Within transition-state theory on r2SCAN+rVV10 (no better than guessing on published processes), the initial uptake of MoF6 with no inhibitor on bare Mo(110) versus amorphous Al2O3 with 7.2 F per nm² (precursor at 10 Pa) (remark: this method missed its lab check on sticking probabilities; first steps on ideal surfaces, not a film's selectivity; one patch of a glass that a learned potential made; the limits are for a further step that takes 1 s or no time; the slab has a lower form; this approach missed its lab check on selectivity; uptake on Mo(110) may be too high; uptake on fluorinated Al2O3 is rough) is found to have a lower limit of log10 of the uptake rate on Mo(110) over that on fluorinated Al2O3 (400 °C) of 0.0, a lower limit of log10 of the uptake rate on Mo(110) over that on fluorinated Al2O3 (550 °C) of 0.0, a upper limit of log10 of the uptake rate on Mo(110) over that on fluorinated Al2O3 (400 °C) of 1.7 and a upper limit of log10 of the uptake rate on Mo(110) over that on fluorinated Al2O3 (550 °C) of 4.3.